Simulation summary

According to optB88-vdW on rev-vdW-DF2 geometries, an ordered monolayer of the sulfonic acid C18H38O3S (R-SO3H → RSO3* + H*, R = octadecyl, H* on a surface anion) on bare SnO2(110) in the rutile structure (remark: not checked against measurements; sensitive to the slab's thickness; a small difference, which magnifies errors; at one density or more, not every molecule is bonded to the surface) has a differential reaction energy per molecule from 3.11 to 4.66 molecules/nm² (negative = favorable) of -3.3 eV.
At the DD-r2SCAN level, the point defect Mo_i in sapphire (Al2O3) (net spin 3 μB at charge +3 and 2 μB at charge +2) (remark: the same atoms are lower as another defect) shows a configuration-coordinate difference ΔQ between the q = +3 and q = +2 equilibrium geometries of 1.58 amu^½ Å and a largest atom displacement on changing charge state, +3/+2 of 0.12 angstrom.
According to DFT-r2SCAN, the point defect Ni_C in HfC in Fm-3m (rich limits set by the pure elements or spontaneous vacancies, ignoring other compounds) (remark: not checked against measurements) has a defect formation energy of dissolved Ni, Hf-rich chemical potentials, bulk Ni reference of 2.21 eV and a defect formation energy of dissolved Ni, C-rich chemical potentials, bulk Ni reference of 3.66 eV.
At the DFT-HSE06 level, Tc on Ge's site in rutile GeO2 in P42/mnm (net spin 3 μB at charge 0 and 2 μB at charge -1) (remark: such values missed their lab check) shows a relaxation energy in charge state 0, from the equilibrium geometry of charge state -1 of 0.69 eV, a Huang–Rhys factor in charge state 0, starting from the geometry of charge state -1 of 8.9, an effective harmonic phonon energy of the q = 0 potential energy curve in the 0/-1 configuration coordinate diagram of 69 meV, a relaxation energy in charge state -1, from the equilibrium geometry of charge state 0 of 0.67 eV, a Huang–Rhys factor in charge state -1, starting from the geometry of charge state 0 of 8.7 and an effective harmonic phonon energy of the q = -1 potential energy curve in the 0/-1 configuration coordinate diagram of 68 meV.
According to PBE0-D3(BJ)//ωB97X-D3(BJ), the gas-phase dissociative ionization e⁻ + S(NEtMe)2 → S(NEtMe)⁺ + NEtMe + 2 e⁻ (remark: not checked against measurements) has a thermochemical threshold at 0 K of 9.58 eV.
At the HISS level, Ti on Si's site next to a vacancy of N in beta-Si3N4 in P63/m (on the N site with 3 Si neighbours at a mean 1.74 Å, net spin 0 μB at charge -1 and 1 μB at charge -2, in a metastable form at charge -1) (remark: such values missed their lab check) shows a relaxation energy in charge state -1, from the equilibrium geometry of charge state -2 of 0.64 eV, a Huang–Rhys factor in charge state -1, starting from the geometry of charge state -2 of 8.0, an effective harmonic phonon energy of the q = -1 potential energy curve in the -1/-2 configuration coordinate diagram of 67 meV, a relaxation energy in charge state -2, from the equilibrium geometry of charge state -1 of 0.63 eV, a Huang–Rhys factor in charge state -2, starting from the geometry of charge state -1 of 8.1 and an effective harmonic phonon energy of the q = -2 potential energy curve in the -1/-2 configuration coordinate diagram of 64 meV.
According to r2SCAN+rVV10, Pbcn-phase HfO2 with La and V substituting 6.25% and 6.25% of the cations, respectively (stress-free, one quasi-random Hf28La2V2O64 cell) has a mean Bader charge on La atoms of 2.17 e, a mean Bader charge on Hf atoms of 2.73 e, a mean Bader charge on V atoms of 2.37 e and a mean Bader charge on O atoms of -1.34 e.
At the r2SCAN+rVV10 level, the reaction Si-C + CH3OH → Si-OCH3 + H-C of one molecule with one Si-C bond in amorphous SiOCN with 11% H (modelled as Si40O40N18C10H14) (at one 1.86 Å bond picked as typical, with the attacked Si bonded to 2 O, 1 N and 1 C, and the leaving C to 2 H and 2 Si at angles of 109°, 110° and 112° to the bond) (remark: this method missed its lab check on reaction energies; the glass is a bond-switching model; other bonds change too) shows a ΔG_rxn (25 °C, each gas at 1 bar) of 2.04 eV, a ΔG_rxn (400 °C, each gas at 1 bar) of 2.78 eV and a ΔG_rxn (900 °C, each gas at 1 bar) of 3.73 eV.
At the DFT-PBEsol level, the band of the antisymmetric N-C stretch of CH3 bonded to N (mixed with the rock of CH3 bonded to N; the lower in wavenumber of 2 such; one mode per cell) at the reacting site after the step O-H* + HfCp(NMe2)3 → O-Hf(C5H5)(NMe2)2* + HNMe2 on SiO2(101) (α-cristobalite, 4.9 single silanols/nm²) (1.6 nm² cell) (remark: not checked against measurements; the product may have lower forms; rough, from few k-points) shows an integrated IR absorption intensity per cell, summed over both in-plane polarisations of 21 km/mol.
According to PBE0-D3(BJ)/SMD//B3LYP-D4, the aqueous cleavage of the Ge-Si bond of Ge(SiH3)(OH)2-SiH3 (a cluster model of SiGe) by water (1 further explicit water, in pure water, direct path with no adduct) (remark: this method missed its lab check) has a Gibbs free energy of association of the separated reactants into the reactant complex at 25 °C of 11.1 kJ mol⁻¹, a ΔG‡ relative to separated reactants (Ge-O forming, Ge-Si breaking, H transfer, 25 °C) of 161.5 kJ mol⁻¹ and a G(product complex) − G(separated reactants) at 25 °C of 1.8 kJ mol⁻¹.
According to rev-vdW-DF2, the band of the W-Cl stretch of Cl bonded to Rh and W (mixed with the Rh-Cl stretch of Cl bonded to Rh and W; one mode per cell) at the reacting site after the step WCl5 → WCl4* + Cl* on clean (111) surface of rhodium (1.0 nm² cell) (remark: not checked against measurements; the product may have lower forms) has a surface-normal component of the infrared intensity per cell of 0.7 km/mol.
According to LAK on r2SCAN geometries, a Zn atom (neighbours O at 1.92, 1.94, 1.98 and 2.00 Å; nearest metal Zn at 2.88 Å; 2.71 Å from the defect) at interstitial H (charge +1; as a hydroxyl; nearest metals Zn at 2.3 Å, Zn at 2.5 Å, Zn at 2.5 Å, In at 2.6 Å and Zn at 2.7 Å) in a-InZnO (In:Zn = 1:2) (remark: such values missed their lab check; a learned potential made the glass) has a nuclear quadrupole coupling constant C_Q of ⁶⁷Zn of 21.6 MHz and a η_Q of 0.75.
At the ωB97M-V//ωB97X-D3(BJ) level, gaseous Fe(C6H6)(C4H6)⁺ (doublet, cation of: (benzene)(butadiene)iron) shows an electronic spin-state splitting E_quartet − E_doublet of 0.17 eV.
At the r2SCAN with HSE06 band edges level, Er on Mg's site in MgZn7Se8 in F-43m (an ordered alloy) (remark: this method missed its lab check) shows a highest stable charge state of 1 e and a lower end of the stable charge-state range of 0.00 e.
According to r2SCAN+rVV10, a rearranged form of hydroxylated tetragonal SrTiO3(001), SrO-ended, with OH that bridge two Sr and lattice OH, after adsorbing 6.6 HCl per nm² (1.21 nm² cell) (remark: a rebuilt layer, which a real surface needn't reach) has a mean q_Bader(O) before modification, lifted surface O bonded to 1 added H atoms of -1.36 e, a mean q_Bader(O) after modification, lifted surface O bonded to 1 added H atoms of -1.25 e, a mean d(O–Sr) of intact back bonds before modification (lifted surface O bearing 1 added H) of 2.532 angstrom and an O–Sr bond length following modification, averaged over the intact back bonds of raised surface O bonded to 1 added H of 2.516 angstrom.
According to HISS, S on O's site next to a vacancy of O in beta-Ga2O3 in C2/m (on the O site with 3 Ga neighbours at a mean 1.91 Å and the O site with 4 Ga neighbours at a mean 2.01 Å, net spin 1 μB at charge +3 and 0 μB at charge +2) (remark: one charge is never the lowest (negative U); the same atoms are lower as another defect; the pair isn't bound at some charges; the host also self-traps holes; such barriers missed their lab check, and real ones can be far lower) has an E_b,p (classical, CC diagram, q = +2 before capture) of 0.02 eV and a hole capture barrier from Marcus theory (initial charge state +2) of 0.04 eV.
According to DFT-HSE06, K on Ga's site in wurtzite GaN in P63mc (charge -1, spin 1/2, about Cs symmetry, nucleus: Ga with 4 N at 1.93 to 1.94 Å, 1.94 Å from the atom with the most spin, mean of 2 alike) has a ⁶⁹Ga quadrupole coupling constant of 17.1 MHz, a quadrupolar asymmetry parameter η_Q of 0.55, a site spin magnetisation (Voronoi-cell integration) of -0.008 electrons, a net s-electron spin within the atom's projector augmented-wave sphere of -0.005 electrons, a N_p↑ − N_p↓ in the atom's PAW sphere of -0.013 electrons and a d contribution to the site's PAW-sphere spin magnetisation of 0.007 electrons.
At the RPBE + harmonic transition-state theory on rescaled rev-vdW-DF2 geometries and vibrations level, inward diffusion of F at the Si-terminated tetragonal MoSi2(112) surface (the most weakly bound atom of an adsorbed layer of 9.7 F atoms/nm² (8 per cell), with the others left on the surface, from its most stable site up to 2.15 Å deep to that 2.15 to 4.3 Å deep) (remark: not checked against measurements; a whole plane shifted sideways, so it may depend on the slab's size; a lower route may have been missed) shows a decadic logarithm of the 200 °C rate coefficient in s⁻¹ of -0.1, a decadic logarithm of the 300 °C rate coefficient in s⁻¹ of 2.1 and a decadic logarithm of the 400 °C rate coefficient in s⁻¹ of 3.7.
At the r2SCAN with HSE06 band edges level, the point defect Ni_Ti in tetragonal TiPbO3 (with the pure elements as reservoirs) (remark: not checked against measurements) shows a defect formation energy at mid-gap of 6.72 eV and an energetically most favorable charge state, Fermi level halfway between VBM and CBM of -2 e.
According to harmonic transition-state theory on RPBE//rev-vdW-DF2, Si2H6* → SiH3SiH2* + H* on Si-terminated C54-TiSi2(111) with 15.4 F/nm² preadsorbed (1.36 nm² cell) (remark: the layer has a lower arrangement that the search missed; the surface itself rearranges; counts from the reactant's rearranged layer; the top may be too high, as its layer is in a higher form than the reactant's; may include a further rebuilding of the surface) has a log10 of the reactive sticking probability at 300 °C, assuming no blocking by the layer of -25.4.
According to DFT-HSE06, N_As-H_i in zinc-blende GaAs (net spin 0 μB at charge +1 and 1 μB at charge 0) (remark: such values missed their lab check) has a spectral width of the emission at T = 0 K (h⁺ capture, initial q = 0) of 0.19 eV.
According to r2SCAN+rVV10, a loss peak (mostly the O-H stretch of OH bonded to Hf) in the infrared difference spectrum (after less before, reacting groups only, field normal to the surface, 20 cm-1 line width) of the step O-H* + GaEt3 → O-GaEt2* + C2H6 on hydroxylated monoclinic HfO2(-111) with terminal and bridging OH densities of 2.3 and 2.3 nm⁻² respectively (1.3 nm² cell) (remark: such values missed their lab check in r2SCAN+rVV10; the product may have lower forms) has a harmonic wavenumber of 3809 cm⁻¹.
According to r2SCAN+rVV10, a freestanding (101)-oriented tetragonal HfO2 (P42/nmc) thin film with a thickness of 6 cation layers (indexed on a 3.6 × 3.6 × 5.2 Å cell, bare, doped with 2 Lu for Hf and 1 O vacancy per 45 Å² cell, dopants in the second cation layer) (remark: not checked against measurements; the doped film is only metastable) has a dopant-induced mean bond-vector change of cation layer 1 (layers counted from the face near the dopants) of 0.51 angstrom, a dopant-induced mean bond-vector change of cation layer 2 (layers counted from the face near the dopants) of 0.30 angstrom, a dopant-induced mean bond-vector change of cation layer 3 (layers counted from the face near the dopants) of 0.09 angstrom, a dopant-induced mean bond-vector change of cation layer 4 (layers counted from the face near the dopants) of 0.04 angstrom, a dopant-induced mean bond-vector change of cation layer 5 (layers counted from the face near the dopants) of 0.02 angstrom and a dopant-induced mean bond-vector change of cation layer 6 (layers counted from the face near the dopants) of 0.01 angstrom.
According to transition-state theory on r2SCAN+rVV10, a single Mo adatom on Al(111) under 1.5% of biaxial compression (remark: not checked against measurements; a lower site may have been missed; functionals disagree on its spin) has a single-path hopping rate in the most favorable direction at 25 °C of 8e+10 s⁻¹.